Calculated properties

Compound & Case & Theory & Remark & Minimum C-Cu internuclear distance [angstrom] & Average net Bader charge per C solute atom [e] & Mean volume of the Voronoi polyhedra centred on solute carbon atoms [Å³] \\
\hline
C at the asymmetric 35.4° grain boundary (1 -4 1)/(-11 -4 5) (Σ27) in fcc Cu & lowest arrangement found, 4.92 solute atoms per nm² & r²SCAN & a lower structure may exist & 1.94 & -0.66 & 7.6 \\